MACE-MPA-0 (machine-learned potential) run on tetragonal Cu7Co2Fe3 (space group P-4m2), at 16 GPa finished: volume = 10.9 A^3/atom
DFT-LDA run on cubic Tl2TeCl6 (space group Fm-3m) finished: lattice constant a = 9.744 Å, volumetric mass density = 5.378 g/cm³, mean nearest-neighbor separation = 2.723 Å, d_min(Te–first shell) = 2.517 Å, largest Te–ligand distance in the first coordination shell = 2.517 Å; vs experimental value: a = 10.11 Å (K2PtCl6 type)
DFT (PBEsol) run on rhombohedral ZrCdAu6Se6 (space group R3) finished: lowest ω_opt(Γ) (< 0 if imaginary) = 17.42 cm⁻¹
DFT (PBEsol) run on hexagonal GeO2, under biaxial strain of +3% in the (0001) plane, other dimensions fixed finished: static dielectric constant ε0 = 6.2; vs experimental value: unstrained GeO2 (phase not stated): static permittivity = 7.44 (in the basal plane, 298 K, infrared)
DFT (PBEsol) run on TiCuAl (space group P3m1) finished: volume = 14.4 A^3/atom
DFT-LDA run on tetragonal ZrHf3O8 (space group P-4m2), under biaxial strain of +0.8% in the (110) plane finished: CBM effective mass = 0.88 m_e
PBE0 run on trigonal HgCd2S2Se (space group P3m1) finished: theoretical direct band gap = 1.474 eV
GFN1-xTB (tight binding) run on monoclinic W3NbS7Se (space group Cm), uniaxial strain ε = +1% along [100] finished: volume = 17.1 A^3/atom
PET-OMAD-S+D3(BJ) (machine-learned potential) run on 2H-WSe2, under biaxial strain of +1.5% in the (0001) plane finished: E(ε) − E(0) = 6.691 meV atom⁻¹, average in-plane stress (tensile positive) = 3.696 GPa
rigid-ion Morse (force field) run on trigonal Zn4MgO5 (space group P3m1), uniaxial strain ε = +1% along [1-100] finished: E(ε) − E(0) = 0.362 meV atom⁻¹, uniaxial tensile stress (negative in compression) = 0.999 GPa
rVV10 run on monoclinic Mo4SSe7 (space group Pm), uniaxial strain ε = +2% along [100] finished: volume = 21.2 A^3/atom
PET-OMAD-S (machine-learned potential) run on orthorhombic HgBe7Se6Te2 (space group Amm2) finished: GH = 38.94 GPa, VRH Young's modulus = 97.79 GPa